First-principles data

| formula | space group | case | theory | electron work function [eV] |
|---|---|---|---|---|
| Nb4WSi3(100) slab | No. 140 | - | r²SCAN | 4.2 |
| Sc3GaB(110) slab | No. 221 | - | PBEsol | 3.0 |
| Ti3B4C | R-3m | (01-18) surface | r²SCAN | 4.5 |
| Co2AlGe2 | P-3m1 | (11-20) surface, no spin | r²SCAN | 4.8 |
| Sc2SbO2(102) slab | No. 139 | - | r²SCAN | 3.7 |
| Li2Hf3N4(0001) slab | No. 166 | - | r²SCAN | 2.8 |
| CaNi2Si2(103) slab | No. 139 | non-spin-polarized | r²SCAN | 3.8 |
| LaNiC(101) slab | No. 131 | non-spin-polarized | r²SCAN | 2.8 |